{"formula": "pristine (1̄11) facet of m-HfO₂", "case": "F atom (bonded to Si, and to Hf of the surface; F-Si 1.80 Å, F-surface Hf 2.19 Å) of intact adsorbed SiF4, adsorption density 0.76 nm⁻²", "xc": "r²SCAN ΔSCF on r²SCAN+rVV10 geometries", "remark": "not checked against measurements; at best metastable, as a reacted form is lower", "core-level F 1s binding-energy shift (relative to F bonded to Si in gaseous SiF4) [eV]": -3.75, "initial-state part of the F 1s shift (relative to F bonded to Si in gaseous SiF4) [eV]": -1.43, "final-state (screening) part of the F 1s shift (relative to F bonded to Si in gaseous SiF4) [eV]": -2.32}
{"formula": "hydroxylated α-cristobalite SiO₂(101) (single silanols, 4.9 OH/nm²)", "case": "band of the Si-O stretch of OH bonded to Si (mixed with the motion of the slab's own bonds; the higher in wavenumber of 2 such; 2 modes per cell) at the reacting site before the step O-HfCl3* + glycol → O-HfCl2(OCH2CH2OH)* + HCl (earlier: HfCl4 binds at O-H and loses Cl as HCl), lateral cell size 1.6 nm²", "xc": "rev-vdW-DF2", "remark": "not checked against measurements", "infrared intensity (per cell, field normal to the surface) [km/mol]": 1.6}
{"formula": "W₁ on 1.5% biaxially strained (tensile) monolayer WS₂", "xc": "r²SCAN+rVV10", "remark": "this method missed its lab check on metal adatoms; the adatom is metastable, as it's lower once it enters or rearranges the surface", "adsorption energy from the free atom (negative if bound) [eV]": -1.496}
{"formula": "diamond cubic Si", "case": "Ge_Si-Zn_Si pair, μ_tot(q = 0) = 2 μB, μ_tot(q = -1) = 1 μB", "xc": "HSE06", "remark": "the spin is unsure; such values missed their lab check", "effective phonon energy (charge 0, along the 0/-1 configuration coordinate) [meV]": 23, "relaxation energy (charge -1, from the geometry of charge 0) [eV]": 0.13, "Huang Rhys factor (charge -1, from the geometry of charge 0)": 4.9, "effective phonon energy (charge -1, along the 0/-1 configuration coordinate) [meV]": 27, "emission width at 0 K (electron capture at charge 0) [eV]": 0.11}
{"formula": "fluorine-modified amorphous InGaZnO₄ (bare starting surface, 3.4 substitutions/nm², each replacing one O with 2 F)", "case": "lateral cell area of 1.16 nm²", "xc": "HSE06//r²SCAN+rVV10", "remark": "a rebuilt layer, which a real surface needn't reach; one patch of a glass that a learned potential made", "shift of the vacuum level from the unmodified surface (against the potential deep in the slab) [eV]": 0.69}
{"formula": "the reaction cyclo[CH(O)CHCHCHCH]* + O* → cyclo[CCHCH(O)CHCH]* + OH* on Ir(100)", "xc": "harmonic transition-state theory on r²SCAN+rVV10//rev-vdW-DF2", "remark": "the same calculation in rev-vdW-DF2 missed its lab check on barriers; the barrier may be too low, as DFT didn't follow the whole path", "log10 of the forward rate constant in s⁻¹ (200 °C, per site at unit coverages)": -0.3, "log10 of the forward rate constant in s⁻¹ (300 °C, per site at unit coverages)": 1.9, "log10 of the forward rate constant in s⁻¹ (400 °C, per site at unit coverages)": 3.6, "log10 of the backward rate constant in s⁻¹ (300 °C, per site at unit coverages)": 3.5}
{"formula": "the reaction cyclo[C(CHO)CHCHCHCH]* → cyclo[C(CO)CHCHCHCH]* + H* on Rh(100)", "xc": "harmonic transition-state theory on optB88-vdW//rev-vdW-DF2", "remark": "the same calculation in rev-vdW-DF2 missed its lab check on barriers", "log10 of the forward rate constant in s⁻¹ (200 °C)": 5.8, "log10 of the forward rate constant in s⁻¹ (300 °C)": 7.0, "log10 of the forward rate constant in s⁻¹ (400 °C)": 7.9, "log10 of the backward rate constant in s⁻¹ (300 °C, per site at unit coverages)": 6.1}
{"formula": "bare CoSi2(111), ending in a Si-Co-Si trilayer", "case": "ordered monolayer of the carboxylic acid C7H6O2 (R-COOH → RCOO* + ½ H2, R = phenyl)", "xc": "r²SCAN+rVV10 on rev-vdW-DF2 geometries", "remark": "not checked against measurements; a small difference, which magnifies errors", "reaction energy per added molecule (on going from 3.28 to 4.10 per nm², negative if favourable) [eV]": -3.2}
{"formula": "monoclinic ZrO2", "sg": "P21/c", "case": "Hf on Zr's site next to Ti on Zr's site, charge -2, spin 1, about C1 symmetry, nucleus: Ti with 7 O at 2.15 to 2.34 Å, part of the defect and with the most spin", "xc": "r²SCAN on HSE06 geometries", "remark": "transition-metal guests' couplings missed their lab check; much of the isotropic part may be the PAW potential's error; the orbital term is left out, and may be large; in a test radical the isotropic part was over 25% off the all-electron value", "isotropic ⁴⁷Ti hyperfine coupling a [MHz]": 18.8}
{"formula": "4H-SiC", "sg": "P6₃mc", "case": "Pt_Si, 4H polytype, charge 0, spin 1, on the hexagonal site of Si, about Cs symmetry, nucleus: Pt with 4 C at 2.03 to 2.09 Å, part of the defect and with the most spin", "xc": "DD-PBE0 on HSE06 geometries", "remark": "transition-metal guests' couplings missed their lab check; the ground state is unsure; much of the isotropic part may be the PAW potential's error; the orbital term is left out, and may be large", "isotropic ¹⁹⁵Pt hyperfine coupling a [MHz]": -469}
{"formula": "first transition state in the aqueous cleavage of the Si-O bond of SiF3-OGa(OH)2(H2O) (a cluster model of a silicate of Ga) by H3PO4", "case": "3 further explicit waters, etchant at 1 mol/L, associative path; at this point: Si-O forms", "xc": "ωB97M-V/SMD//B3LYP-D4", "Si-O Wiberg bond order (bond to the leaving group)": 0.84, "intrinsic atomic orbital charge on the central Si [e]": 2.04, "intrinsic atomic orbital charge on the leaving O [e]": -1.01, "Si-O Wiberg bond order (forming bond)": 0.23}
{"formula": "NH₃ adsorbed on the Ru(101̄5) surface with 1.8 preadsorbed Cp ligands per nm²", "case": "simulation cell of 1.69 nm² in the surface plane", "xc": "r²SCAN+rVV10//rev-vdW-DF2", "remark": "the same calculation in rev-vdW-DF2 missed its lab check on clean surfaces", "adsorption energy (negative if bound) [eV]": -1.15}